Simulation summary

formula & system & functional & remark & Fermi contact term for ¹¹⁵In [MHz] & smallest-magnitude eigenvalue of the In-115 hyperfine matrix [MHz] & A$_{mid}$(¹¹⁵In) (hyperfine principal value of intermediate magnitude) [MHz] & ¹¹⁵In hyperfine interaction along the principal axis of strongest coupling [MHz] \\
\hline
amorphous InGaZnO4 of low density (5.53 g/cm³) & In atom (neighbours O at 2.10, 2.17, 2.17, 2.23, 2.26 and 2.32 Å; nearest metal Zn at 3.03 Å; 4.86 Å from the defect) at an O vacancy (charge +1; the missing O was bonded to 2 In and 1 Zn; nearest metals In at 2.1 Å, In at 2.1 Å, Zn at 2.7 Å, Zn at 3.6 Å and Zn at 3.7 Å) & r2SCAN & not checked against measurements; a learned potential made the glass; it may ionize in a larger cell; this method's Ga and In couplings were 30 to 70% too small in two measured radicals; the isotropic part lacks core polarization; this form is never the stable one in HSE06 & 212 & 208 & 209 & 220 \\